DFT results

Within HSE06-D3(BJ)//r2SCAN+rVV10, the reaction O-H* + IiPr → O* and (IiPr·H)* (IiPr = 1,3-diisopropylimidazol-2-ylidene) on amorphous SiO<sub>2</sub> surface with an OH density of 4.1 nm⁻² (1.45 nm² cell) (remark: not checked against measurements; one patch of a glass that a learned potential made; the reference surface relaxed to a lower form; the slab has a lower form) is found to have an energy change of reaction from isolated reactants to adsorbed products of -2.48 eV.
Within rev-vdW-DF2, the adsorbate reaction H<sub>2</sub>* + F* ⟶ HF* + H* on the (321) surface of molybdenum (remark: not checked against measurements) is found to have a reaction energy with each species adsorbed separately of 1.04 eV.
SiCl<sub>2</sub>OH* dissociation to SiCl<sub>2</sub>* + OH* on Mo<sub>3</sub>Si(110)-Si was studied in r2SCAN+rVV10//rev-vdW-DF2 (remark: not checked against measurements), where its reaction energy with each species adsorbed separately equals 0.37 eV.
Within optB88-vdW//r2SCAN+rVV10, the reaction [C6H6N]* + TiCl4 → Cl* + [C6H6N]TiCl3 at a full inhibitor layer of aniline (bound by aniline + OH* → C6H6N* + H2O; 2.7 per nm²) on amorphous TiO<sub>2</sub> surface with an OH density of 4.1 nm⁻² (1.46 nm² cell) (remark: not checked against measurements; in the adsorbed product the ligand only bridges to the surface; one patch of a glass that a learned potential made) is found to have an energy change of reaction from isolated reactants to adsorbed products of -1.20 eV.
Within r2SCAN+rVV10//rev-vdW-DF2, the reaction tmm* → CH2C(CH)CH2* + H* on Si-terminated tetragonal WSi2(112) (tmm: trimethylenemethane) (remark: not checked against measurements) is found to have a reaction energy with each species adsorbed separately of 0.01 eV.
Within r2SCAN+rVV10//rev-vdW-DF2, the reaction Al(CH3)* + H* → Al* + CH4* on Co(0001) (remark: this method puts whole depositions too far uphill) is found to have a reaction energy with each species adsorbed separately of 1.08 eV.
Hf(NH<sub>2</sub>)I<sub>2</sub>(a) → HfI<sub>2</sub>(a) + NH<sub>2</sub>(a), HfN(100), Hf/N termination was studied in RPBE//rev-vdW-DF2 (remark: this method puts whole depositions too far uphill; the program warned about an electronic state), where its reaction energy with each species adsorbed separately equals 0.61 eV.
Within rev-vdW-DF2//r2SCAN+rVV10, the reaction PH2(tBu) → PH(tBu)* + H* (opening one of the surface's Si-Si bonds; PH2(tBu) = (tert-butyl)phosphine) on H-passivated Si(110) with a single H bonded to every outermost Si atom (1.25 nm² cell) (remark: not checked against measurements) is found to have an energy change of reaction from isolated reactants to adsorbed products of 0.11 eV.